monoclinic SnCu$_3$O$_4$ [P2/m], at 1.5 GPa
functional: WC
density of states within about 0.2 eV of the Fermi energy: 0.394 states/eV per atom
spin polarisation of the electronic states near the Fermi level: -65.28 %
maximum atom-resolved spin moment: 0.505 μB

ZrTiN2 [P4/mmm], -2.4% biaxial strain in the (001) plane
functional: LAK
density of states within about 0.2 eV of the Fermi energy: 0.414 states/eV per atom
average Fermi velocity: 7.307 10⁵ m/s
strain energy per atom: 27.87 meV per atom
mean in-plane stress σ$_∥$ (positive = tensile): -17.29 GPa

AuInSTe [R3m]
functional: LAK
density of states within about 0.2 eV of the Fermi energy: 0.033 states/eV per atom

V2ZrSi2 [I4/mmm]
functional: PBEsol
density of states within about 0.2 eV of the Fermi energy: 0.544 states/eV per atom
directionally averaged bare plasma frequency: 3.866 eV
in-plane Drude plasma frequency: 3.854 eV
c-axis Drude plasma frequency: 3.889 eV
ρ × λ (directional average): 13.46 10⁻¹⁶ Ω m²
bulk resistivity × MFP, basal plane: 13.28 10⁻¹⁶ Ω m²

trigonal CaGaAl$_2$As [P3m1], -2% uniaxial strain along [0001]
functional: revTPSS
density of states within about 0.2 eV of the Fermi energy: 0.226 states/eV per atom

MgPt [P213]
functional: r2SCAN
density of states within about 0.2 eV of the Fermi energy: 0.384 states/eV per atom

hexagonal Rh$_3$Al [P-6m2]
functional: PBE
density of states within about 0.2 eV of the Fermi energy: 1.204 states/eV per atom
average Fermi velocity: 2.985 10⁵ m/s

Au [Im-3m]
functional: LDA (VWN)
remark: doubtful
density of states within about 0.2 eV of the Fermi energy: 0.277 states/eV per atom

hexagonal Co$_2$NiCu [P-6m2]
functional: PBE
density of states within about 0.2 eV of the Fermi energy: 0.945 states/eV per atom
average Fermi velocity: 3.161 10⁵ m/s
spin polarisation of the electronic states near the Fermi level: -66.24 %
maximum atom-resolved spin moment: 1.683 μB
directionally averaged bare plasma frequency: 6.046 eV
in-plane Drude plasma frequency: 6.345 eV

monoclinic HfTi$_2$NiSi$_4$ [Pm]
functional: PBEsol
density of states within about 0.2 eV of the Fermi energy: 0.545 states/eV per atom

orthorhombic SnSi [Pmma], -3% biaxial strain in the (010) plane, other dimensions held
functional: PBEsol
density of states within about 0.2 eV of the Fermi energy: 0.152 states/eV per atom
strain energy per atom: 22.14 meV per atom
mean in-plane stress σ$_∥$ (positive = tensile): -4.732 GPa

rock-salt NbC [Fm-3m], -2.4% biaxial strain in the (001) plane
functional: PBEsol
density of states within about 0.2 eV of the Fermi energy: 0.343 states/eV per atom
average Fermi velocity: 8.438 10⁵ m/s
strain energy per atom: 35.66 meV per atom
mean in-plane stress σ$_∥$ (positive = tensile): -22.42 GPa